Calculated properties

* Sr$_{2}$PtAl$_{7}$ (No. 115): r²SCAN reflectance (450 nm) 59 %, reflectance (550 nm) 60 %, reflectance (633 nm) 61 %, reflectance (650 nm) 60 %
* Nb$_{3}$Rh$_{4}$In (No. 51): r²SCAN reflectance (450 nm) 56 %, reflectance (550 nm) 56 %, reflectance (633 nm) 60 %, reflectance (650 nm) 60 %
* SrPtCuSb$_{2}$ (No. 129): r²SCAN reflectance (450 nm) 41 %, reflectance (550 nm) 31 %, reflectance (633 nm) 37 %, reflectance (650 nm) 40 %
* Zr3Zn2Al3 (Cmcm): r²SCAN reflectance (450 nm) 43 %, reflectance (550 nm) 48 %, reflectance (633 nm) 51 %, reflectance (650 nm) 52 %